Within DFT (PBE), the C2 Si1 V1(11-20) surface (P3m1, #156) (t_film = 4.7 Å) is found to have a surface energy γ of 2.19 J/m^2.

Hf1 Pt1 Se2 Te2 (P3m1, #156) was studied in optB88-vdW, where its average DOS within approximately ±0.4 eV of the Fermi level equals 0.171 states/eV per atom.

Within DFT (LDA), YTaBr5Cl3 (P1) is found to have an electron band mass of 1.75 m₀.

Within DFT (PBE), the rock-salt cadmium sulphide(110) surface (t_film = 9.5 Å) (remark: doubtful: it includes the strain energy of another functional's geometry) is found to have a surface energy γ of 0.58 J/m^2.

the Al1 Ga1 N3 Sc1(110) surface (I4mm, #107) (t_film = 4.3 Å) was studied in DFT (PBEsol), where its E_vac − E_CBM equals 2.86 eV.

A neutral titanium-on-antimony antisite (TiSb) in C2 In1 Sb1 Ti4 (P-6m2, #187) (32-atom cell, chemical potentials of the pure elements) was studied in optB88-vdW (remark: doubtful: it includes the strain energy of another functional's geometry), where its formation energy E_f equals 0.71 eV.

the C1 Hf1 Zr1(100) surface (Pmn21, #31) (t_film = 10.0 Å) was studied in DFT (LDA), where its average DOS within approximately ±0.2 eV of the Fermi level equals 0.708 states/eV per atom.

A neutral vacancy on the fluorine sublattice (VF) in Na3PaF8 (sodium octafluoroprotactinate(V)) (I4/mmm, #139) (supercell size: 24 atoms) was studied in DFT (r2SCAN), where its total spin moment m_s of the cell equals 1 μB and its maximum spin magnetic moment on a single atom equals 0.542 μB.

A neutral thorium-on-titanium antisite (ThTi) in ThTi2O6 (thorium titanate) (C2/c, #15) (supercell size: 36 atoms) was studied in HSEsol, where its computed largest eigenvalue gap in the neighborhood of the Fermi level equals 4.517 eV and its computed HOMO-LUMO energy gap ΔE_HL equals 4.517 eV.

Ge4 Si3 Sn1 (Cm, #8) was studied in DFT (r2SCAN), where its a equals 13.37 Å, its lattice parameter b equals 4.018 Å, its c-axis lattice parameter equals 6.971 Å, its theoretical density equals 4.442 g/cm³, its average distance from each atom to its closest neighbor equals 2.427 Å and its ∠(a, c) of the conventional cell equals 99.94 deg.

A nanosheet of Ge1 Hg2 O4 (Fddd, #70) (1L) was studied in PBE+D3(BJ), where its cleavage energy E_cl equals 0.85 J/m^2.

Within DFT (PBE), the (11-20) surface of MoRu (P-6m2) (8.2 Å film) (remark: doubtful: it includes the strain energy of another functional's geometry) is found to have a surface energy γ of 2.59 J/m^2.

the Ge2 N4 Si1(010) surface (P21/m, #11) (t_film = 7.6 Å) was studied in DFT (PBE), where its valence band maximum below the vacuum level equals 5.87 eV.

A tin-on-indium substitution (SnIn) in Ga1 In1 S3 (R32, #155) (substituted fraction x = 1/6) was studied in DFT (PBEsol), where its energy of substitution equals 0.79 eV.

Within DFT (PBEsol), Ag1 Al1 F6 K1 Rb1 (F-43m, #216) (remark: doubtful) is found to have a harmonic mean of the directional hole effective masses of 5.452 m₀.

Within PET-OMAD-S (machine-learned potential), the (010) surface of Al6AsP2Sb3 (Cm) (6.2 Å film) is found to have a surface energy γ of 0.70 J/m^2.

Within MACE-MPA-0 (machine-learned potential), the (001) surface of Pd2Ni3 (C2/m) (10.9 Å film) is found to have a surface energy γ of 1.92 J/m^2.

A neutral vacancy on the cobalt sublattice (VCo) in Co1 F4 Li1 (P21/c, #14) (36-atom cell, chemical potentials of the pure elements) was studied in DFT (PBE) (remark: not the ground state; doubtful), where its formation energy E_f equals 5.68 eV.

Within PBE+D3(BJ), a lead-on-bismuth substitution (Pb_Bi) in Bi1 S4 V1 (P-6m2, #187) (substituted fraction x = 1/4) is found to have an average DOS within approximately ±0.4 eV of the Fermi level of 0.692 states/eV per atom.

Al3 Be2 Ga1 O8 (Pm, #6) was studied in DFT (PBE), where its B_0 equals 153 GPa.

Within DFT (LDA), RuNiCu2Al4 (Cmmm) is found to have an average DOS within approximately ±0.4 eV of the Fermi level of 0.388 states/eV per atom.

the Cd1 Mg1 S2(11-20) surface (P3m1, #156) (t_film = 8.2 Å) was studied in HSE06@PBE, where its computed electronic band gap equals 3.45 eV.

The neutral nitrogen interstitial (N_i) in Al1 Zr2 (I4/mcm, #140) (aluminum-rich, 24 atoms/cell) was studied in PET-OMat-S (machine-learned potential), where its formation energy E_f equals -2.95 eV.

Fe1 Ru3 (Pm-3m, #221) was studied in revPBE (remark: doubtful: it includes the strain energy of another functional's geometry), where its mixing energy relative to Ru and Fe in the Fm-3m structure equals -2.148 meV atom⁻¹.

A nanosheet of Pt1 Se8 Sn1 Zr2 was studied in hybrid DFT (HSE06), where its computed electronic band gap equals 0.95 eV.

Within DFT (LDA), the Al3 As1 Ga1 P3(11-20) surface (R3m, #160) (t_film = 7.8 Å) is found to have an average distance from each atom to its closest neighbor of 2.333 Å, a slab thickness between the outermost nuclei of 6.565 Å and a shortest nearest-neighbor distance of 2.298 Å.

the Ge3 Pd2 Pt4(010) surface (Amm2, #38) (t_film = 11.6 Å) was studied in DFT (LDA), where its average distance from each atom to its closest neighbor equals 2.458 Å, its slab thickness between the outermost nuclei equals 9.802 Å and its shortest nearest-neighbor distance equals 2.361 Å.

Within MS2, Hf1 O8 Ti2 Zr1 (P422, #89) (remark: doubtful: the cell and its end members may not have kept one structure) is found to have an E_mix (ref. Hf3ZrO8 and Ti3ZrO8, both P-42m) of -33.72 meV atom⁻¹.

Within DFT (PBE), a lead-on-indium substitution (PbIn) in chalcopyrite copper indium diselenide (I-42d, #122) (substituted fraction x = 1/8) is found to have an a of 5.893 Å, a c-axis lattice parameter of 11.88 Å, a mean dopant-site bond length (CN = 4) of 2.852 Å and a relative change in mean atomic volume of 1.378 %.

A neutral selenium-on-antimony antisite (SeSb) (next to 1 Se and 5 Te) in a sheet of Bi1 Sb3 Se3 Te3 (supercell size: 20 atoms) was studied in hybrid DFT (HSE06) (remark: doubtful: a missing or small moment may come from starting with too little spin, or none), where its vacuum work function equals 5.64 eV.

The (11-20) surface of InGa2As3 (P3m1) (6.3 Å film) was studied in MACE-MPA-0 (machine-learned potential), where its surface energy γ equals 0.50 J/m^2.

SnO2 (tin dioxide) (P3221, #154) was studied in DFT (LDA), where its electron band mass equals 0.25 m₀. When SnO2 (P42/mnm) is measured, the electron mass is 0.3 m_e (density-of-states).